First-principles data

When the etch step (*O)3Si(OH) + HF(g) + NH3(g) → (*O)2SiF(OH) + *OH + NH3(g) (HF breaking the Si-O back bond, with NH3 as the proton's relay) on α-quartz SiO2(10-10) with 7.6 vicinal silanols per nm² (1.31 nm² cell) is calculated with transition-state theory on HSE06-D3(BJ)//r2SCAN+rVV10 with a CCSD(T) cluster correction (remark: r2SCAN+rVV10 missed its lab check on barriers; a higher saddle may lie on the way; a proton is already shared or passed in the adsorbed state; the products lie above the transition state), the log₁₀[k(25 °C)/s⁻¹] for reaction from the adsorbed complex is -18.1, the log₁₀[k(250 °C)/s⁻¹] for reaction from the adsorbed complex is -4.7 and the log₁₀[k(600 °C)/s⁻¹] for reaction from the adsorbed complex is 2.5.
When Si on Hf's site in HfO2 (space group Pca21) (charge 0, C1 symmetry) is calculated with DFT (r2SCAN), the Si–O separation averaged over 2 neighbours of the defect's silicon atom (96-site supercell, single-k-point sampling) is 1.752 angstrom and the net integrated spin magnetization is 0 Bohr magnetons.
When the complex formed by a S substitutional and a Sb substitutional in diamond cubic silicon (space group #227) (in its lowest form at each charge) is calculated with DD-r2SCAN, the V_rel (q = +1, EF = VBM) is 10.8 Å³, the relaxation volume ΔV_rel of the +1 charge state, Fermi energy at the conduction band edge is 8.1 Å³, the biaxial strain coefficient of the formation energy ((001) plane, tensile strain positive) in charge state +1, Fermi energy at the valence-band maximum is -84 meV/%, the lowest slope of formation energy vs. tensile strain among defect orientations, uniaxial stress along [110], charge +1, Fermi level at the valence band maximum is -88 meV/% and the upper limit over orientations of the formation energy vs. tensile strain slope, uniaxial stress along [110], charge +1, Fermi energy at the valence band edge is 9 meV/%.
We ran rev-vdW-DF2 on the reaction WOF4* → WOF3* + F* on Si-terminated tetragonal WSi2(112) precovered with 7.2 H per nm² (1.24 nm² cell) (remark: this method missed its lab check on clean surfaces' barriers; the barrier may be too high, as the path starts above the reactants' lowest state; the layer rearranges into a higher form than its reference, and a lower one may exist; any barrier to entering the layer is left out) and found that its ETS − E(gas-phase reactant) is 0.17 eV.
When hydroxylated monoclinic ZrO2 (001) surface with 7.5 bridging OH/nm², after uptake of 3.7 HF/nm² (1.07 nm² cell) is calculated with r2SCAN+rVV10, the q_F from Bader charge analysis, averaged over added F with 1 Zr in the first coordination shell is -0.76 e and the mean F-Zr bond distance for added F coordinated to 1 Zr is 1.999 angstrom.
We ran hybrid DFT (HSE06) on an In-vacancy complex in diamond-cubic germanium (space group #227) (net spin 0 μB at charge -1 and 1 μB at charge -2) (remark: it has rearranged away from the named sites; the spin is unsure; depends on the cell's size) and found that its generalised configuration coordinate offset ΔQ between the -1 and -2 charge states is 0.68 amu^½ Å and its largest single-atom relaxation between charge states -1 and -2 is 0.02 angstrom.
We ran RPBE//rev-vdW-DF2 on the surface dissociation step CN(ad) → C(ad) + N(ad) on RuAl(110), Al/Ru termination (remark: the surface itself rearranges) and found that its activation energy (Ea) relative to the adsorbed reactant state is 1.77 eV.
When the gas-phase ligand exchange Ru(dmpd)2 + AlCl3 → Ru(dmpd)Cl + Al(dmpd)Cl2 (dmpd: 2,4-dimethylpentadienyl) is calculated with ωB97M-V//ωB97X-D3(BJ), the Eckart transmission coefficient for the highest-energy transition state at 100 °C is 1, the Eckart transmission coefficient for the highest-energy transition state at 200 °C is 1, the Eckart transmission coefficient for the highest-energy transition state at 300 °C is 1 and the Eckart transmission coefficient for the highest-energy transition state at 400 °C is 1.
We ran harmonic transition-state theory on optB88-vdW//rev-vdW-DF2 on the formation of CH* and N* from HCN* on the Al/Co-terminated CoAl(110) slab with Al preadsorbed at an areal density of 14.3 nm⁻² (0.91 nm² cell) (remark: the same calculation in rev-vdW-DF2 missed its lab check on clean surfaces' barriers; the surface itself rearranges) and found that its log₁₀(k_−1/s⁻¹), reverse step, per site with θ = 1 for each reacting adsorbate, T = 300 °C is -10.0.
When the P21/c monoclinic phase of ZrO2 with Sr dopants on 6.25% of cation sites and W co-dopants on 6.25% (stress-free, one quasi-random Zr28Sr2W2O64 cell) is calculated with r2SCAN+rVV10 (remark: not checked against measurements), the Hill bulk modulus, BH is 143 GPa and the isotropic aggregate shear modulus, (GV + GR)/2 is 83 GPa.
We ran r2SCAN+rVV10 on NaCl-type AlN with 8.33% B and 8.33% Y substitution on the cation sublattice (stress-free, one quasi-random Al40B4Y4N48 cell) and found that its effective coordination of Al atoms is 5.5, its average bond length of Al is 2.025 angstrom, its effective coordination of Y atoms is 5.8, its average bond length of Y is 2.250 angstrom, its effective coordination of B atoms is 3.0 and its average bond length of B is 1.489 angstrom.
We ran HSE06 on r2SCAN geometries on an O atom (bonded to 3 In and 1 Ga at 1.84 to 2.36 Å) in amorphous In-Ga-Zn-O (In:Ga:Zn = 2:1:1) (defect-free, quenched sample 8) (remark: such values missed their lab check; a learned potential made the glass) and found that its ¹⁷O quadrupole coupling constant (C_Q) is -2.08 MHz.
When the complex formed by a La atom occupying an Al lattice site and an O self-interstitial in α-alumina (charge -1, spin 1/2, about C1 symmetry, nucleus: Al with 6 O at 1.80 to 2.05 Å, 2.41 Å from the atom with the most spin) is calculated with r2SCAN on HSE06 geometries (remark: this charge is never the stable one; the isotropic part lacks core polarization), the ²⁷Al Fermi contact coupling A_iso is -13.0 MHz and the b(²⁷Al) = (A∥ − A_iso)/2 is 0.92 MHz.
We ran HSE06 on r2SCAN geometries on an added Ni atom in a-GeSe (charge 0, mean over cells' lowest sites) (remark: not checked against measurements; a learned potential made the glass) and found that its E_sol (ref. free Ni atom) is -3.73 eV.
When Ni(CH3N(CH2)CH2CH(CH3)O)* → Ni* + CH3N(CH2)CH2CH(CH3)O* on Ni(111) is calculated with rev-vdW-DF2 (remark: DFT didn't follow the whole path), the length of the breaking Ni-C bond in the transition state is 2.46 angstrom, the TS imaginary mode frequency with a frozen slab (absolute value) is 58 cm⁻¹, the q_ads(TS), net Bader charge is -0.62 e and the zero-point energy correction to the forward activation energy is -0.03 eV.
We ran hybrid DFT (HSE06) on a B atom occupying an O lattice site in bixbyite lanthanum oxide (remark: r2SCAN misplaces the host's 4f levels; a charge may not be stable; the host's gap may be too narrow) and found that its trap level Et − Ev (2-/-) is 4.73 eV, its trap depth Ec − Et (2-/-) is 0.21 eV, its trap level Et − Ev (3-/2-) is 4.77 eV and its trap depth Ec − Et (3-/2-) is 0.18 eV.
When O-deficient site (V_O) with added F close to the a-ZrO2/a-Al2O3 interface (0.1 Å into the amorphous Al2O3 from interface 1) is calculated with TASK (remark: one site in one model; one charge is only metastable; the glass itself may hold the carrier; involves a charge at which the stack's own anions bond to each other; the same calculation in HSE06 missed its lab check), the +3/+2 trap level above the valence band edge of amorphous ZrO2 is -0.77 eV.
When a Ge atom occupying an Y lattice site in cubic yttrium oxide (charge 0, spin 1/2, on the Y site with 6 O at a mean 2.28 Å, about C3 symmetry, nucleus: Y with 6 O at 2.27 to 2.32 Å, 5.45 Å from the atom with the most spin, mean of 3 alike) is calculated with hybrid DFT (HSE06) (remark: this charge is never the stable one; the isotropic part lacks core polarization), the ⁸⁹Y Fermi contact coupling a_iso is -0.84 MHz and the ⁸⁹Y dipolar hyperfine coupling constant T (A∥ = A_iso + 2T) is -0.04 MHz.
We ran LAK on r2SCAN geometries on an O atom (bonded to 1 In, 1 Ga and 1 Zn; 3.32 Å from the defect) at interstitial H (charge -1; as H on metal; nearest metals Zn at 1.6 Å, In at 2.6 Å, Zn at 2.7 Å, Ga at 3.1 Å and Zn at 3.1 Å) in amorphous In-Ga-Zn oxide (In:Ga:Zn = 5:1:6) (remark: such values missed their lab check; a learned potential made the glass; usually not the lowest form at this charge; includes a lasting rearrangement of the glass) and found that its ¹⁷O quadrupole coupling constant (C_Q) is 4.48 MHz.
We ran DFT (r2SCAN) on a P vacancy near the interface of Al2O3 on In-terminated InP(001) (2.0 Å into the InP from interface 1, the upper cation-terminated (001) face of InP against Al2O3, at a site bonded to 4 In) (remark: one site in one model; includes a wider rearrangement of the stack; a charge may be bound only by the small cell; the same calculation in HSE06 missed its lab check) and found that its thermodynamic charge-state transition energy (+1/0) from the valence band top of InP is 0.88 eV.
We ran LC-ωPBE-D3(BJ)/SMD//B3LYP-D4 on the bond-cleaving attack of HF, accompanied by HCl, on the Si–N bond of the Si3N4 cluster model Si(NHSiH3)(OH)2-NHSiH3 in water (3 further explicit waters, etchant at 1 mol/L, its parts already together, associative path) (remark: this method missed its lab check; the change with temperature is unreliable; ωB97M-V's Si-N barriers are far below those from measured etch rates) and found that its decadic logarithm of the Eyring–Polanyi rate per bond in s⁻¹ at 80 °C with the pre-formed etchant complex at 1 mol dm⁻³ is 7.6.
When the complex formed by an As atom occupying a Si lattice site and a H interstitial defect in 4H-silicon carbide (on the hexagonal site of Si, net spin 0 μB at charge +2 and 1 μB at charge +1, in a metastable form at charge +1) is calculated with DFT (r2SCAN) (remark: a lower electronic state was found; one charge is never the lowest (negative U); the pair isn't bound at some charges; one vibration describes it poorly; from an extrapolated curve; such barriers missed their lab check, and real ones can be far lower), the classical electron-capture energy barrier from the crossing of the configuration-coordinate curves, initial charge +2 is 0.03 eV, the Marcus barrier height for electron trapping at the defect with charge +2 is 0.08 eV and the Marcus activation energy for hole capture by the defect in charge state +1 is 0.01 eV.
We ran DFT (PBEsol) on orthorhombic antipolar Hf0.5Zr0.5O2 (space group No. 61, Pbca) containing barium on 3.12% of its cation sites and charge-balancing oxygen vacancies on 1.56% of its O sites (clamped to the polar phase's (001) plane at +1% biaxial strain, in its own lowest orientation, one quasi-random Zr16Hf15BaO63 cell) (remark: not checked against measurements) and found that its energy difference from the polar Pca2_1 film, E − E_film(Pca2_1) is -19.0 meV per formula unit.
When the complex formed by a missing Te atom and a H interstitial defect in zinc-blende cadmium telluride (charge +1, C2v symmetry, local vibrational mode: the highest of 3, an asymmetric Cd-H-Cd stretch) is calculated with DFT (r2SCAN) (remark: rough, as the stretch pulls hard on its neighbours), the harmonic frequency ω is 1104 cm⁻¹, the harmonic frequency calculated in the 64-atom host supercell with one k-point is 1098 cm⁻¹ and the harmonic frequency with the defect's H replaced by D is 782 cm⁻¹.
We ran transition-state theory on r2SCAN+rVV10 on a single chromium atom on the (110) face of tantalum (remark: this method missed its lab check on barriers) and found that its surface-diffusion hop rate per path, lowest-barrier direction, 25 °C is 7.5e+07 s⁻¹, its surface-diffusion hop rate per path, lowest-barrier direction, 100 °C is 5.7e+08 s⁻¹, its surface-diffusion hop rate per path, lowest-barrier direction, 250 °C is 5.8e+09 s⁻¹ and its surface-diffusion hop rate per path, lowest-barrier direction, 400 °C is 2.1e+10 s⁻¹.
When a Zn atom (neighbours O at 1.91, 1.99, 2.00 and 2.10 Å; nearest metal Zn at 2.84 Å) in amorphous ternary oxide containing indium and zinc in a mole ratio of 1 to 2 (defect-free, quenched sample 4) is calculated with LAK ΔSCF on r2SCAN geometries (remark: not checked against measurements; a learned potential made the glass), the ΔBE(Zn 2p) relative to the Zn mean in the defect-free film is 0.10 eV.
We ran r2SCAN+rVV10 on the reaction F(g) → F(surface) on initially bare W(100), after adsorbing 20.0 F per nm² (0.80 nm² cell) (remark: this method missed its lab check; a rebuilt layer, which a real surface needn't reach; r2SCAN+rVV10's magnetism here may be an artefact) and found that its mean energy change of the reaction on going from zero to this coverage is -4.96 eV.
We ran TASK on r2SCAN geometries on Si3Ge (P-4m2) with Bi on 0.521% of the Si sites (1.9×10²⁰ cm⁻³) (ordered alloy, periodic array of neutral dopants, site beside 2 Si and 2 Ge, at the undoped r2SCAN lattice, site symmetry mm2, no spin-orbit coupling) (remark: not checked against measurements; another form is close in energy, and other methods may prefer it) and found that its folding-corrected band slope dE/dk at the Fermi surface relative to the undoped band's is 0.94, its Bloch spectral weight of the unfolded band at the Fermi level EF is 90 %, its Bi character of the band at the Fermi surface is 3.0 % and its projected weight of the undoped band on the atom to be replaced, at the Fermi surface is 0.4 %.
When the complex formed by an Al atom occupying a Si lattice site and a Mg atom occupying a Si lattice site in β-silicon nitride (space group #176) (in its lowest form at each charge) is calculated with hybrid DFT (HSE06) (remark: the supercell may bias an open shell's anisotropy; not checked against measurements), the hydrostatic strain-induced shift in formation energy for charge state q = 0 at ΔV/V = -1.5% is 258 meV, the hydrostatic strain-induced shift in formation energy for charge state q = 0 at ΔV/V = +1.5% is -270 meV, the E_form(ε_biax = -2%) − E_form(ε_biax = 0), (001) plane, q = 0 is 636 meV, the E_form(ε_biax = +2%) − E_form(ε_biax = 0), (001) plane, q = 0 is -822 meV, the ΔE_form (-1% strain, uniaxial stress ∥ [100], q = 0, most stable orientation) is 38 meV and the ΔE_form (+1% strain, uniaxial stress ∥ [100], q = 0, most stable orientation) is -212 meV.
When the aqueous reaction HF + H16Ge10 (SMILES [GeH2]1[GeH]2[GeH2][GeH]3[GeH2][GeH]1[GeH2][GeH]([GeH2]2)[GeH2]3) → H17FGe10 (SMILES [F][GeH]1[GeH2][GeH]2[GeH2][GeH]([GeH3])[GeH2][GeH]([GeH2]1)[GeH2]2) (undissociated molecules at 1 mol/L in pure water, no explicit solvent) is calculated with PBE0-D3(BJ)/SMD//B3LYP-D4 (remark: checked against only a few measurements; the continuum hydrates HF too weakly), the ΔG_rxn at 25 °C is 27.4 kJ/mol.
We ran TASK on an O vacancy with 2 Al occupying the place of 2 neighboring Hf in the interfacial region of amorphous HfO2 on amorphous InGaZnO4 (0.0 Å into the amorphous HfO2 from interface 1) (remark: one site in one model; one charge is only metastable; the glass itself may hold the carrier; the defect moves or rebonds away from this site; includes a wider rearrangement of the stack; involves a charge at which the stack's own anions bond to each other; an unsure charge correction; the same calculation in HSE06 missed its lab check) and found that its +2/0 trap level above the valence band edge of amorphous InGaZnO4 is 0.11 eV.
We ran r2SCAN+rVV10 on the short-circuited Ru(0001)/Pca2_1-Hf0.5Zr0.5O2(111)/Ru(0001) heterostructure (6 cation planes thick, ordered alloy, hcp Ru strained to fit the film, abrupt single-domain model, polarization counted from cubic fluorite, with Mo in place of the metal of the electrode's first plane at its top interface, polarized away from the top interface) (remark: not checked against measurements) and found that its Pz(mid-film structure) − Pz(cubic fluorite) at zero field is 40.9 μC/cm2, its electric displacement field at the center of the film is 43.7 μC/cm2, its relative change in out-of-plane lattice spacing from bulk to film center at the same in-plane lattice is -0.1 % and its bulk value of the average out-of-plane cation–anion polar shift is 0.17 angstrom.